With r²SCAN, we obtain for Ni2Cu3 [#71] a lattice constant a of 2.500 Å, a unit cell dimension b of 3.512 Å, a unit-cell parameter c of 12.54 Å, a density of 9.289 g/cc and a mean nearest-neighbour distance of 2.465 Å.

With r²SCAN, we obtain for Pt2Al3 [#194] a lattice constant a of 3.912 Å, a unit-cell parameter c of 12.80 Å, a density of 9.222 g/cc, a mean nearest-neighbour distance of 2.512 Å, a shortest Al–neighbor distance in the first coordination shell of 2.475 Å and a d_max from Al to its first coordination shell of 2.751 Å. When Pt2Al3 (phase not stated) is measured, the density is 9.862 g/cm³ (phase stable below 1794 K, X-ray).